{"compound": "KNa2TlBr2Cl2", "space_group": "#10", "method": "HSE03", "remark": "doubtful", "hole mass (harmonic mean over directions) [m_e]": 1.229}
{"compound": "MgCdZnTe2Se", "space_group": "#5", "method": "PBEsol", "hole mass (harmonic mean over directions) [m_e]": 0.258, "shear modulus (Hill average) [GPa]": 15.81, "Young's modulus (Hill average) [GPa]": 42.47, "highest zone-centre vibration of the computed cell [cm⁻¹]": 289.9, "energy of mixing from MgCdZnSe3 and MgCdZnTe3 in the Imm2 structure [meV/atom]": 16.21, "Poisson's ratio (Hill average)": 0.343}
{"compound": "MgCdO2", "space_group": "#59", "method": "LDA", "hole mass (harmonic mean over directions) [m_e]": 1.294}
{"compound": "Mg3Zr2TiN6", "space_group": "#12", "method": "r²SCAN", "hole mass (harmonic mean over directions) [m_e]": 0.481, "highest zone-centre vibration of the computed cell [cm⁻¹]": 672.4, "energy of mixing from MgTiN2 and MgZrN2 in the R-3m structure [meV/atom]": 22.67}
{"compound": "Cu3TaS3Se", "space_group": "#160", "method": "PBEsol", "hole mass (harmonic mean over directions) [m_e]": 0.684, "shear modulus (Hill average) [GPa]": 27.50, "Young's modulus (Hill average) [GPa]": 68.33, "elastic constant C11 [GPa]": 77.05, "elastic constant C12 [GPa]": 22.57}
{"compound": "Rb4BeP2", "space_group": "#166", "method": "r2SCAN+D3(BJ)-ATM", "hole mass (harmonic mean over directions) [m_e]": 1.914}
{"compound": "In3Al4Sb7", "space_group": "#160", "method": "PBEsol", "hole mass (harmonic mean over directions) [m_e]": 0.091}
{"compound": "LaAgF4", "space_group": "#123", "method": "LDA", "remark": "doubtful", "hole mass (harmonic mean over directions) [m_e]": 5.316}
{"compound": "In2TeSe", "space_group": "#187", "method": "r2SCAN+D3(BJ)", "hole mass (harmonic mean over directions) [m_e]": 0.150}
{"compound": "Bi3O4Br", "space_group": "#123", "method": "BEEF-vdW", "hole mass (harmonic mean over directions) [m_e]": 3.108, "shear modulus (Hill average) [GPa]": 29.44, "Young's modulus (Hill average) [GPa]": 75.71, "elastic constant C11 [GPa]": 130.6, "elastic constant C12 [GPa]": 70.56}
{"compound": "Ba3CaS4", "space_group": "#65", "method": "r2SCAN+D3(BJ)+SOC", "remark": "doubtful", "hole mass (harmonic mean over directions) [m_e]": 0.582}
{"compound": "Be2ZnCdSe4", "space_group": "#6", "method": "r2SCAN+D3(BJ)-ATM", "remark": "doubtful", "hole mass (harmonic mean over directions) [m_e]": 0.696}
{"compound": "Rb2LiBi", "space_group": "Cmcm", "method": "PBEsol", "remark": "doubtful", "hole mass (harmonic mean over directions) [m_e]": 1.982}
{"compound": "KRbLi2ZrTe4", "space_group": "#3", "method": "WC", "hole mass (harmonic mean over directions) [m_e]": 0.608}
{"compound": "NaRbS", "space_group": "#131", "method": "PBEsol+D3", "hole mass (harmonic mean over directions) [m_e]": 2.181}
{"compound": "HgZnSTe", "space_group": "#24", "method": "r²SCAN", "hole mass (harmonic mean over directions) [m_e]": 0.171}
{"compound": "KCuS", "space_group": "#187", "method": "LDA", "hole mass (harmonic mean over directions) [m_e]": 0.386, "shear modulus (Hill average) [GPa]": 32.43, "Young's modulus (Hill average) [GPa]": 81.36, "elastic constant C11 [GPa]": 142.4, "elastic constant C12 [GPa]": 56.07}
{"compound": "CsBrF2", "space_group": "#58", "method": "PBEsol", "hole mass (harmonic mean over directions) [m_e]": 2.866, "shear modulus (Hill average) [GPa]": 3.61, "Young's modulus (Hill average) [GPa]": 9.81, "highest zone-centre vibration of the computed cell [cm⁻¹]": 450.3, "Poisson's ratio (Hill average)": 0.360, "longitudinal speed of sound in a polycrystal [km/s]": 2.080}
{"compound": "LaIBr2", "space_group": "#36", "method": "r2SCAN+D3(BJ)", "hole mass (harmonic mean over directions) [m_e]": 0.799, "highest zone-centre vibration of the computed cell [cm⁻¹]": 166.4, "energy of mixing from LaI3 and LaBr3 in the Cmcm structure [meV/atom]": 9.020}
{"compound": "H2InF5", "space_group": "#1", "method": "r2SCAN+D3(BJ)", "remark": "doubtful", "hole mass (harmonic mean over directions) [m_e]": 4.679}
{"compound": "Li3MoS3F3", "space_group": "R3", "method": "BEEF-vdW", "hole mass (harmonic mean over directions) [m_e]": 0.457}
{"compound": "BeCuGaTe3", "space_group": "#8", "method": "PBEsol+D3(BJ)", "hole mass (harmonic mean over directions) [m_e]": 0.227}
{"compound": "TiSi3C4", "space_group": "Cm", "method": "r²SCAN", "hole mass (harmonic mean over directions) [m_e]": 0.932}
{"compound": "Li3AgI4", "space_group": "#121", "method": "PBEsol+D3(BJ)", "hole mass (harmonic mean over directions) [m_e]": 0.887}
{"compound": "POBr", "space_group": "#129", "method": "rev-vdW-DF2", "hole mass (harmonic mean over directions) [m_e]": 0.541}
{"compound": "CaSnN2", "space_group": "#122", "method": "r²SCAN", "hole mass (harmonic mean over directions) [m_e]": 0.802}
{"compound": "BaCaZnSe3", "space_group": "Cmcm", "method": "PBEsol", "hole mass (harmonic mean over directions) [m_e]": 0.415}
{"compound": "PbZn3Se4", "space_group": "P-43m", "method": "r2SCAN+rVV10+SOC", "hole mass (harmonic mean over directions) [m_e]": 0.549}
{"compound": "Al6P5Sb", "space_group": "P3m1", "method": "TPSS", "remark": "doubtful: the gap is so narrow that the bands may be inverted", "hole mass (harmonic mean over directions) [m_e]": 0.285}
{"compound": "In4TeSeS2", "space_group": "#8", "method": "HSE06+D3(BJ)", "hole mass (harmonic mean over directions) [m_e]": 0.276, "shear modulus (Hill average) [GPa]": 16.35, "Young's modulus (Hill average) [GPa]": 41.70, "highest zone-centre vibration of the computed cell [cm⁻¹]": 301.7, "Poisson's ratio (Hill average)": 0.275}
{"compound": "Cd2In3GaO8", "space_group": "#166", "method": "r²SCAN", "remark": "doubtful", "hole mass (harmonic mean over directions) [m_e]": 1.559}
{"compound": "GaTaO4", "space_group": "F-43m", "method": "MS-B86bl", "remark": "doubtful", "hole mass (harmonic mean over directions) [m_e]": 3.711}